Simulation summary

Compound  Symmetry  System  Theory  Result
B19 MoRh  -  biaxially strained by -1% in the (100) plane  SevenNet-0 (machine-learned potential)  volume 14.7 Å³ per atom
monoclinic Hg4Se3S  Cm  -  r2SCAN+D3(BJ)  onset of strong absorption (10 per μm) 2.560 eV; refractive index at 589 nm 3.423; extinction coefficient at 589 nm 0.172; refractive index at 193 nm 1.151; extinction coefficient at 193 nm 1.961